tetragonal yttrium indium phosphide (YInP2) (space group No. 123)
functional: DFT-PBEsol
remark: without LO-TO splitting
highest Γ-point phonon frequency: 283 cm^-1

WSSe, two-dimensional structure, in-plane strain: +3%, biaxial
functional: DFT-PBEsol
remark: without LO-TO splitting
highest Γ-point phonon frequency: 406 cm^-1